Simulation summary

According to HSE06, substitutional Re on the In site in InP (lowest formation energy configuration for each q) has an isotropic principal value of the elastic dipole (positive if it expands the crystal) (charge +2, Fermi level at the valence band top) of -2.9 eV.

At the r2SCAN level, interstitial Li in zinc-blende ZnS (F-43m) (in the lowest form on its migration path) (remark: not checked against measurements) shows an isotropic principal value of the elastic dipole (positive if it expands the crystal) (charge +1, Fermi level at the valence band top) of 5.5 eV.

At the PBEsol level, a substitutional Fe dopant in Nb (remark: this method missed its lab check) shows an isotropic principal value of the elastic dipole (positive if it expands the crystal) of -9.2 eV.

At the DD-r²SCAN level, substitutional Ge on the Cd site in CdTe (lowest formation energy configuration for each q) (remark: not checked against measurements) shows an isotropic principal value of the elastic dipole (positive if it expands the crystal) (charge +2, Fermi level at the valence band top) of 1.2 eV.

At the RPBE level, a W-vacancy complex in Ni (in the most stable geometry along its diffusion pathway) (remark: this method missed its lab check) shows an isotropic principal value of the elastic dipole (positive if it expands the crystal) of 0.7 eV.

According to r2SCAN, He at an interstitial site in GaP (in the most stable geometry along its diffusion pathway) (remark: not checked against measurements) has an isotropic principal value of the elastic dipole (positive if it expands the crystal) (charge 0) of 2.4 eV.

According to r2SCAN, substitutional Sb on the Ga site in GaAs (lowest formation energy configuration for each q) has an isotropic principal value of the elastic dipole (positive if it expands the crystal) (charge 0) of 9.9 eV.

According to DD-r²SCAN, substitutional W on the Si site in zinc blende Si$_{0.5}$Ge$_{0.5}$ (F-43m, no. 216) (atomically ordered alloy, global-minimum geometry for each charge state q) (remark: not checked against measurements) has an isotropic principal value of the elastic dipole (positive if it expands the crystal) (charge 0) of 4.0 eV.

At the r2SCAN level, substitutional Ti on the Al site in AlAs (lowest formation energy configuration for each q) (remark: not checked against measurements) shows an isotropic principal value of the elastic dipole (positive if it expands the crystal) (charge +1, Fermi level at the valence band top) of 1.7 eV.

At the PBEsol level, Co at an interstitial site in cubic BAs (F-43m, no. 216) (in the most stable geometry along its diffusion pathway) (remark: not checked against measurements) shows an isotropic principal value of the elastic dipole (positive if it expands the crystal) (charge 0) of 6.4 eV.

At the PBEsol level, substitutional Rh on the Ta site in cubic TaC (remark: not checked against measurements) shows an isotropic principal value of the elastic dipole (positive if it expands the crystal) of -2.0 eV.

At the HSE06 level, a Ga vacancy in GaSb (lowest formation energy configuration for each q) (remark: not checked against measurements) shows an isotropic principal value of the elastic dipole (positive if it expands the crystal) (charge -3, Fermi level at the valence band top) of -6.9 eV.